DFT results

orthorhombic N3TaTi2 [Amm2, No. 38] was studied in PET-OMAD-S (machine-learned potential), where its formation energy equals -1.5 eV/atom.

Within AM05+U, monoclinic CdCu2S2SiTe2 [C2, No. 5] (+2% uniaxial strain parallel to [001]) is found to have an energy relative to the unstrained cell of 1.322 meV/atom and a uniaxial stress, positive in tension of 0.952 GPa.

Within PBEsol on HSE06 bands + spin-orbit coupling, rhombohedral zinc silicon nitride [R-3m, No. 166] (remark: doubtful) is found to have an electron mobility at 300 K (mean over directions) of 136.4 cm²/(V s), an electron mobility at 300 K (in the basal plane) of 132.9 cm²/(V s), an electron mobility at 300 K (along c) of 143.4 cm²/(V s), an electron mobility at 300 K (along the stress) of 132.9 cm²/(V s) and an electron mobility at 300 K (across the stress, on average) of 138.2 cm²/(V s).

Within PBEsol, monoclinic Cd2O8Sn3 [C2/m, No. 12] is found to have an electron effective mass of 0.21 m_e.